Calculated properties

| Formula | System | Theory | Remark | net growth per cycle of nickel at a deposition temperature of 100 °C [atoms/nm²] |
|---|---|---|---|---|
| thermal Ni(tmeda)Cl$_2$/NH$_3$ ALD process for Ni on Ni(111) | doses: 10 Pa for 2 s then 100 Pa for 10 s, with 5 s purges, tmeda: tetramethylethylenediamine | a mean-field microkinetic model on rev-vdW-DF2 (worse than guessing on published processes) | this model missed its lab check; depends on steps whose barriers are unknown; the model has no sink for the precursor's carbon, so any that stays limits growth; saturation is unsure, as dense layers rebuild the surface; no growth of Ni; that may be false, as this functional puts deposition too far uphill | 0.00 |